| formula | space group | case | method | remark | isotropic ⁸⁹Y hyperfine coupling a [MHz] | axial ⁸⁹Y hyperfine coupling b (A∥ = a + 2b) [MHz] |
|---|---|---|---|---|---|---|
| cubic Y2O3 | Ia-3 | Ni on Y's site, charge 0, spin 1/2, on the Y site with 6 O at a mean 2.28 Å, about Ci symmetry, nucleus: Y with 6 O at 2.23 to 2.34 Å, 3.96 Å from the atom with the most spin, mean of 2 alike | DD-PBE0 on HSE06 geometries | hardly checked against measurements for such a metal; the isotropic part lacks core polarization | 0.46 | 0.31 |